Simulation summary

[the RPA on the bulk modulus (on r2SCAN's orbitals)] Cu2Al2Te3S (C2): bulk modulus K calculated within the RPA = 62.3 GPa